{"compound": "Cs2NiF6", "space_group": "Fm-3m", "method": "G₀W₀@r²SCAN", "theoretical minimum direct gap minus fundamental gap from G0W0, excluding exciton binding [eV]": 0.11}
{"compound": "AlVO4", "space_group": "Cmcm", "method": "G₀W₀@r²SCAN", "theoretical minimum direct gap minus fundamental gap from G0W0, excluding exciton binding [eV]": 0.00}